First-principles data

[RPBE ΔSCF on r2SCAN+rVV10 geometries] bare TiSi2 (001) substrate (C54 phase), surface Ti atom (bonded to 7 Si, and to F of the adsorbate; 0.1 Å above the adsorbate-free surface's top heavy atom) beside reacted SF4 (split into S (on Si and Ti), 3 × F (on Ti) and F (on Si and Ti)), surface coverage 0.64 nm⁻² (remark: its lab check passed, but had no case like this; the thin slab distorts; the surface is metastable, as it has a lower form; other products may be lower): Ti 2p3/2 relative binding energy (substrate line set to zero) = 1.08 eV
[HSE06 ΔSCF on r2SCAN+rVV10 geometries] TiO2(001) (anatase, hydroxylated, terminal OH at 4.7 nm⁻²), Ti atom (in C12H21O2Ti; bonded to 2 O and 5 C, and to O of the surface) of the adsorbed product of the step O-H* + Ti(C5Me5)(OMe)3 → O-Ti(C5Me5)(OMe)2* + MeOH, surface coverage 0.78 nm⁻² (remark: its lab check passed, but had no case like this; the real surface's full reconstruction is left out; the product may have lower forms; less sure for a transition metal in a compound): Ti 2p3/2 relative binding energy (substrate line set to zero) = -1.88 eV